DFT results

Within r²SCAN0, a neutral Cd-on-Te antisite (site 2 of 4) in Cd2STe (space group R3m) (48-atom cell) (remark: doubtful: the moment doesn't fit the electron count, so bands are partly filled on this k-mesh) is found to have a calculated maximum gap around the Fermi energy of 0.522 eV, a calculated highest occupied to lowest unoccupied eigenvalue gap of 0.000 eV, a M_tot per cell of 1.5 μ_B and a maximum site-projected spin moment of 0.193 μ_B.
The Si_{As} defect (next to 3 Al and 1 B) in AlB₂As₃ (space group P3m1, no. 156) (1 of 27 replaced) was studied in GGA-PBEsol (remark: doubtful), where its M_tot per cell equals 0.000 μ_B and its maximum site-projected spin moment equals 0.000 μ_B.
Sb substituting for Bi (site 1 of 2) in a sheet of SnGeBi4Te8 (12.5% Sb) was studied in HSE06 hybrid DFT, where its VBM depth below vacuum equals 5.18 eV.
The Se_{S} defect in La₈P₃NS₃ (space group R3̄m, no. 166) (1 of 6 replaced) was studied in GGA-PBEsol, where its density of states N(E) averaged over approximately EF ± 0.4 eV equals 0.614 states/eV per atom.
Within HSE06 hybrid DFT, a neutral Na vacancy in Na4TcO5 (space group I4) (30-atom cell) is found to have a density of states N(E) averaged over approximately EF ± 0.4 eV of 0.268 states/eV per atom.
Within HISS, the MnFe₂Ni₂(0001) surface (space group R3̄m, no. 166) (12.0 Å thick layer) is found to have a maximum site-projected spin moment of 4.105 μ_B.
Within r2SCAN meta-GGA, the Fe₄ZnGa(100) surface (space group C2/m, no. 12) (3.5 Å thick layer) is found to have a calculated energy gap of 0.00 eV.
The Cu_{Si} defect in Co₂HfSi₂ (space group I4/mmm, no. 139) (1 of 10 replaced) was studied in r²SCAN+rVV10, where its density of states N(E) averaged over approximately EF ± 0.4 eV equals 0.486 states/eV per atom.
Within PET-OMat-S (machine-learned potential), V2ZrCrN4 (space group Pmmm) is found to have a θD from elastic constants of 610.9 K.
Within GGA-PBEsol, CaCuF5 (space group C2/c) (remark: not the ground state; doubtful) is found to have a formation energy per atom of -2.44 eV atom⁻¹.
Within MACE-MPA-0 (machine-learned potential), Mn₃Cr₅Fe₃Si₅ (space group R3m, no. 160) is found to have a transverse acoustic velocity vT in polycrystalline form of 3.553 km s⁻¹ and a θD from elastic constants of 526.4 K.
Within r²SCAN-L, the Sn_{Si} defect in Zr₂Rh₃Si (space group R3̄m, no. 166) (1 of 4 replaced) is found to have a density of states N(E) averaged over approximately EF ± 0.4 eV of 0.701 states/eV per atom.
The Pb_{Ge} defect (site 2 of 2) in Ag₄CdGe₂S₇ (space group Cc, no. 9) (1 of 4 replaced) was studied in DSH+SOC (remark: doubtful), where its calculated maximum gap around the Fermi energy equals 1.622 eV.
Within rSCAN, BaIrO₃ (space group P6₃mc, no. 186) is found to have a density of states N(E) averaged over approximately EF ± 0.4 eV of 0.444 states/eV per atom.
In₃Bi₃Te₂Se₄ (space group P1, no. 1) was studied in HSE06 hybrid DFT (remark: doubtful: the k-mesh, or the interpolation on it, may be too coarse), where its ΔH_mix relative to InBiTe₂ (R3m) and InBiSe₂ (R3m) equals 7.454 meV/atom.
Within r2SCAN meta-GGA, the MgZrCo₂(110) surface (space group Fm3̄m, no. 225) (6.5 Å thick layer) is found to have a WF of 4.12 eV.